Calculated properties

ZrSn2S4Se2 in P3m1, Nb substituting for Zr, 1 in 4 by LAK -> net spin moment of the cell 1 μB, largest spin moment on one atom 0.699 μB
gallium scandium nitride Ga2ScN3 in P6_3mc, No. 186, carbon-for-nitrogen substitution (CN) (next to 3 Ga and 1 Sc), on 1 of 24 sublattice sites by DFT (PBE) -> net spin moment of the cell 1 μB, largest spin moment on one atom 0.406 μB
GaAl5N6 in P31m, O substituting for N (site 2 of 3), 1 in 18 by r2SCAN meta-GGA -> net spin moment of the cell 0.999 μB, largest spin moment on one atom 0.283 μB
Si5C3 in P-43m, No. 215, indium-for-silicon substitution (InSi) (next to 4 Si), on 1 of 20 sublattice sites by DFT (PBE) (remark: doubtful: the moment doesn't fit the electron count, so bands are partly filled on this k-mesh) -> net spin moment of the cell 0.852 μB, largest spin moment on one atom 0.132 μB
ScInAl2N4 in P3m1, neutral N vacancy (next to 3 Al and 1 Sc), 32-atom cell by r²SCAN0 (remark: doubtful) -> net spin moment of the cell 0.500 μB, largest spin moment on one atom 0.068 μB
magnesium zinc oxide MgZn3O4 in Pmm2, No. 25, nitrogen-for-oxygen substitution (NO) (next to 2 Mg and 2 Zn), x_N = 25% by HSEsol (remark: doubtful) -> net spin moment of the cell 0.998 μB, largest spin moment on one atom 0.568 μB
TiO2 in C2, Al substituting for Ti (site 4 of 4), 25% Al by r2SCAN meta-GGA -> net spin moment of the cell 1 μB, largest spin moment on one atom 0.419 μB
magnesium cadmium fluoride Mg3CdF8 in P2/m, No. 10, neutral magnesium vacancy (VMg) (site 2 of 2), 24-atom supercell by r2SCAN meta-GGA -> net spin moment of the cell 1.996 μB, largest spin moment on one atom 0.423 μB
potassium aluminum fluoride KAlF4 in P4/mbm, No. 127, neutral fluorine self-interstitial (F(i)), 24-atom supercell by PBE+D3 -> net spin moment of the cell 1 μB, largest spin moment on one atom 0.544 μB
lithium chromium sulfide LiCrS2 in C2/m, No. 12, titanium-for-chromium substitution (TiCr), on 1 of 8 sublattice sites by DFT (PBEsol) (remark: doubtful: the moment doesn't fit the electron count, so bands are partly filled on this k-mesh) -> net spin moment of the cell 2.663 μB, largest spin moment on one atom 2.654 μB
CdBeSeTe in P3m1, No. 156, antimony-for-tellurium substitution (SbTe), on 1 of 9 sublattice sites by WC (remark: doubtful) -> net spin moment of the cell 0.218 μB, largest spin moment on one atom 0.058 μB
cesium nickel chloride CsNiCl3 in P6_3/mmc, No. 194, copper-for-nickel substitution (CuNi), x_Cu = 12.5% by DFT (PBE) -> net spin moment of the cell 15 μB, largest spin moment on one atom 1.464 μB